Calculated properties

Formula  Case  Functional  Remark  Quadrupolar coupling C_Q(²H) [MHz]  EFG asymmetry parameter η
amorphous indium gallium zinc oxide with an atomic ratio of In:Ga:Zn = 2:3:1  H atom (neighbours Ga at 1.62 Å (which has 3 O), In at 2.25 Å (5 O); nearest O at 2.54 and 2.78 Å) at an O vacancy holding one H (charge +1; as H on metal; the missing O was bonded to 1 In and 2 Ga; nearest metals Ga at 1.8 Å, In at 2.2 Å, Ga at 2.5 Å, Ga at 3.4 Å and Ga at 3.8 Å)  DFT (r2SCAN)  such values missed their lab check, which had only other elements; a learned potential made the glass  0.069  0.19
amorphous InGaZnO4  H atom (neighbours Ga at 1.66 Å (which has 4 O), Ga at 1.83 Å (4 O); nearest O at 2.38 and 2.40 Å) at an O vacancy holding one H (charge -1; as H on metal; the missing O was bonded to 2 Ga and 1 Zn; nearest metals Ga at 1.4 Å, Zn at 1.9 Å, Ga at 2.3 Å, Ga at 3.0 Å and Zn at 3.4 Å)  DFT (r2SCAN)  such values missed their lab check, which had only other elements; a learned potential made the glass; it may ionize in a larger cell; metals trap two of the electrons, and in HSE06 such forms are almost never as stable as charge +1  0.050  0.72
amorphous indium gallium zinc oxide with an atomic ratio of In:Ga:Zn = 5:1:3  H atom (neighbours In at 1.77 Å (which has 4 O), In at 2.00 Å (5 O); nearest O at 2.24 and 2.40 Å) at interstitial H (charge -1; as H on metal; nearest metals In at 1.8 Å, In at 2.0 Å, Zn at 2.5 Å, Zn at 2.7 Å and In at 2.9 Å)  LAK on r²SCAN geometries  such values missed their lab check, which had only other elements; a learned potential made the glass; usually not the lowest form at this charge  0.058  0.30
amorphous indium gallium zinc oxide with an atomic ratio of In:Ga:Zn = 1:4:1  H atom (neighbours In at 1.90 Å (which has 4 O), In at 2.10 Å (5 O); nearest O at 2.48 and 2.63 Å) at interstitial H (charge -1; as H on metal; nearest metals In at 1.9 Å, In at 2.1 Å, Ga at 2.8 Å, In at 3.0 Å and Ga at 3.0 Å)  DFT (r2SCAN)  such values missed their lab check, which had only other elements; a learned potential made the glass; usually not the lowest form at this charge  0.030  0.85
a-GaZnO (Ga:Zn = 5:1)  H atom (neighbours Ga at 1.74 Å (which has 4 O), Ga at 1.74 Å (4 O); nearest O at 2.39 and 2.39 Å) at an O vacancy holding two H (charge 0; as two H on metals; the missing O was bonded to 3 Ga; nearest metals Ga at 1.7 Å, Ga at 1.9 Å, Ga at 2.1 Å, Zn at 2.9 Å and Ga at 3.0 Å)  DFT (r2SCAN)  such values missed their lab check, which had only other elements; a learned potential made the glass  0.074  0.06
amorphous indium gallium zinc oxide with an atomic ratio of In:Ga:Zn = 10:1:1  H atom (of a hydroxyl; nearest O at 0.972 and 2.38 Å; its O has In at 2.19 Å (which has 6 O), In at 2.39 Å (6 O), In at 2.42 Å (6 O)) at interstitial H (charge -1; as a hydroxyl; nearest metals In at 2.5 Å, In at 2.6 Å, In at 2.7 Å, In at 2.7 Å and In at 3.0 Å)  HSE06 on r²SCAN geometries  such values missed their lab check, which had only other elements; a learned potential made the glass; it may ionize in a larger cell; metals trap two of the electrons, and in HSE06 such forms are almost never as stable as charge +1; includes a lasting rearrangement of the glass  0.285  0.05
amorphous indium gallium zinc oxide with an atomic ratio of In:Ga:Zn = 3:1:1  H atom (of a hydroxyl; nearest O at 0.975 and 1.89 Å; its O has Zn at 1.97 Å (which has 4 O), In at 2.17 Å (6 O), In at 2.60 Å (6 O)) at interstitial H (charge -1; as a hydroxyl; nearest metals Zn at 2.4 Å, In at 2.6 Å, Ga at 2.6 Å, In at 2.7 Å and In at 2.9 Å)  DFT (r2SCAN)  such values missed their lab check, which had only other elements; a learned potential made the glass; metals trap two of the electrons, and in HSE06 such forms are almost never as stable as charge +1; includes a lasting rearrangement of the glass  0.261  0.04
amorphous In-Ga oxide (In:Ga = 2:1)  H atom (of a hydroxyl; nearest O at 0.981 and 1.80 Å; its O has In at 2.09 Å (which has 5 O), In at 2.12 Å (6 O)) at an O vacancy holding two H (charge +2; as one H on metal and a hydroxyl; the missing O was bonded to 2 In and 2 Ga; nearest metals Ga at 1.9 Å, In at 2.2 Å, In at 2.3 Å, Ga at 3.3 Å and Ga at 3.5 Å)  DFT (r2SCAN)  such values missed their lab check, which had only other elements; a learned potential made the glass  0.242  0.07
a-InGaO (In:Ga = 1:5)  H atom (neighbours Ga at 1.67 Å (which has 3 O), In at 1.93 Å (5 O); nearest O at 2.48 and 2.51 Å; H at 1.89 Å) at an O vacancy holding two H (charge 0; as two H on metals; the missing O was bonded to 1 In and 2 Ga; nearest metals Ga at 1.6 Å, Ga at 2.1 Å, In at 2.4 Å, Ga at 3.2 Å and Ga at 3.6 Å)  DFT (r2SCAN)  such values missed their lab check, which had only other elements; a learned potential made the glass  0.050  0.86